First-principles data

Compound  System  Theory  Remark  Isotropic component of the ¹⁷⁷Hf hyperfine tensor [MHz]  ¹⁷⁷Hf anisotropic hyperfine parameter b (A∥ = a + 2b) [MHz]
monoclinic hafnium dioxide  Ti_Hf-N_i complex, charge 0, spin 1/2, about C1 symmetry, nucleus: Hf with 7 O at 2.05 to 2.54 Å and 1 N at 2.45 Å, 2.45 Å from the atom with the most spin  PBEsol on HSE06 geometries  hardly checked against measurements for such a metal; this charge is never the stable one; the isotropic part lacks core polarization  9.81  2.33